Simulation summary

Calculations on a free-standing 0.51 nm thick (10-10) film of TaN in P-6m2 (4 atomic layers, unlike faces with the top one Ta-terminated, 300 K, current along [1-210]) with RPBE on rescaled r2SCAN geometries (remark: not checked against measurements; a lower magnetic state may have been missed) yield a conductance per unit width in the ballistic limit (Fermi energy shifted by -0.2 eV) of 6.41 G₀/nm, a conductance per unit width in the ballistic limit (Fermi energy shifted by -0.1 eV) of 6.11 G₀/nm, a conductance per unit width in the ballistic limit (Fermi energy shifted by +0.1 eV) of 5.18 G₀/nm and a conductance per unit width in the ballistic limit (Fermi energy shifted by +0.2 eV) of 5.54 G₀/nm.